formula  symmetry  system  method  remark  result
(101̄)-oriented HfIn₃₁Te₁₆S₃₂ surface  P1  -  r2SCAN+rVV10  may be polar  E_surf 0.49 J/m2
AgMg₂AlTe₄ (silver magnesium aluminum telluride)  I4̄2m  -  HSEsol  -  volume per atom 31.4 Å³ per atom
TaReSi  Ima2  (121) surface  DFT-r2SCAN  -  E_surf 2.63 J/m2
HfNb₃C₄ (hafnium niobium carbide)  R3̄m  (011̄8) face  the study of adsorption in HSE06+D4 (starting from r2SCAN's structures)  -  HSE06+D4 adsorption energy of hydrogen -0.14 eV
Sr3NiZn2  Pnma  -  r2SCAN+rVV10  -  E_f -0.12 eV/atom
Ag2GeTe2Se  Cmc21  (100) surface  RPBE  relaxed again to a volume 10% larger than its try's  ΔE_H (RPBE) 0.77 eV
rocksalt SrPo  -  -  HSE06 with spin-orbit coupling where it matters, averaged at 300 K, over all directions  -  average hole effective mass (HSE06) 0.38 m_e
Sc₁₆Co₂₄NiIr₇ intermetallic  C2/m  -  DFT-r2SCAN  -  modulus of rigidity (G) 59 GPa; Young's modulus 156 GPa
BiCu16B15Se32  I-4  -  r2SCANh  -  calculated density 5.81 g/cm^3; energy above the convex hull of competing phases 47 meV/atom
CaNiAl9  P63/mmc  -  DFT-r2SCAN  -  average energy of a set of vacancies 1.04 eV
AgV₂S₄ (silver vanadium sulfide)  P3m1  -  r2SCAN+rVV10  -  maximum on-site magnetic moment 0.76 μ_B; magnetization 0.00 T; Fermi-level spin polarization magnitude 0.00 %; E(lowest non-FM order) − E(FM) -23 meV per magnetic atom
YMg₂Cu₉ intermetallic  P6₃/mmc  -  RPBE  -  ΔE_H (RPBE) -0.435 eV; ΔE_CO* (RPBE) -1.12 eV; RPBE adsorption energy difference ΔE_H − ΔE_CO 0.69 eV
Cu₂GeO₃  Cc  -  DFT-r2SCAN  -  calculated density 5.52 g/cm^3; energy above the convex hull of competing phases 182 meV/atom; cohesive energy (E_coh) 4.35 eV/atom
(101̄0)-oriented Ga₃O₃N surface  R3̄m  -  DFT-r2SCAN  -  E_surf 1.56 J/m2
Sc₂MoO₆ (scandium molybdenum oxide)  P321  -  r2SCAN+rVV10  -  volume per atom 11.5 Å³ per atom
Sr₈LuHf₇N₁₆ (strontium lutetium hafnium nitride)  C2/m  (121̄) face  DFT-r2SCAN  -  workfunction 3.22 eV
V₂Al₅Ge₅ (vanadium aluminum germanide)  Cmcm  (001) face  DFT-PBEsol  -  workfunction 4.65 eV
Rh₂Ga intermetallic  Pnma  -  DFT-r2SCAN  -  volume per atom 13.7 Å³ per atom
ZnGeBiAs  R3m  -  r2SCAN+rVV10  -  calculated density 6.49 g/cm^3; energy above the convex hull of competing phases 266 meV/atom; cohesive energy (E_coh) 2.69 eV/atom; Fermi-level density of states 0.34 per eV per atom
stannite Cu2CdSiTe4  I-42m  -  DFT-HSE06  -  calculated Eg^dir 1.33 eV; bandgap calculated with spin–orbit coupling (SOC) 1.07 eV
orthorhombic Ni₃As₂O₈  -  neutral point defect V_{Ni}  r2SCAN+U  -  change in total supercell magnetisation on introducing a vacancy -4 μ_B
Sr4Ca3CdCo4(PO4)8  P1  -  r2SCAN+U  -  modulus of rigidity (G) 40 GPa; Young's modulus 103 GPa
Sc₆AuZn₅ intermetallic  Cmmm  -  DFT-r2SCAN  -  E_f -0.49 eV/atom
chalcopyrite CaGeN₂  -  -  r2SCAN+rVV10  -  net magnetization 0.00 μB/atom
NiRh2O4  I41/amd  -  DFT-r2SCAN  -  maximum on-site magnetic moment 1.48 μ_B; magnetization 0.00 T; E(lowest non-FM order) − E(FM) -9 meV per magnetic atom
monoclinic ScSr₂SbO₆  -  -  derived from HSE06, and from the study of self-trapping (r2SCAN, with the carrier's self-interaction removed), with any spin-orbit correction  -  calculated bandgap with any SOC correction, minus the depth of the electron polaron level 3.61 eV
InAlN₂ (indium aluminum nitride)  Pna2₁  -  r2SCAN+rVV10  -  net magnetization 0.00 μB/atom
Li2CaSiO4  I-42m  -  DFT-r2SCAN  -  calculated electronic band gap 6.21 eV
Ca₂MgO₃ (calcium magnesium oxide)  P3̄m1  point defect Mg_{Ca}  the study of a defect (r2SCAN, against HSE06's band edges, with one trapped carrier's self-interaction removed)  -  E_f(defect) at EF = (EV + EC)/2 for the most favorable chemical potentials 0.27 eV
La₃CuSn₂ intermetallic  Pnma  -  DFT-PBEsol  -  net magnetization 0.00 μB/atom
Mn₈Y₇SbTe₈O₄₈  P1̄  element: Sb  harmonic phonons (r2SCAN+U, with PBEsol+U's Born charges)  -  minimum Γ-point optical phonon frequency using r2SCAN with a Hubbard U correction (imaginary modes negative) 37 1/cm; highest zone-centre mode frequency from r²SCAN+U, neglecting LO–TO splitting 760 1/cm; r2SCAN+U frequency of the lowest cell-doubling zone-boundary phonon (imaginary modes listed as negative) 56 1/cm; wavenumber of the largest imaginary mode at the r²SCAN+U level (written as negative, 0 if absent) 0 1/cm; maximum phonon frequency (r2SCAN+U) 763 1/cm; r²SCAN+U mean phonon frequency ⟨ω⟩ 376 1/cm
BaLa₂Ta₂N₆ (barium lanthanum tantalum nitride)  I4/mmm  -  DFT-r2SCAN  -  modulus of rigidity (G) 73 GPa; Young's modulus 185 GPa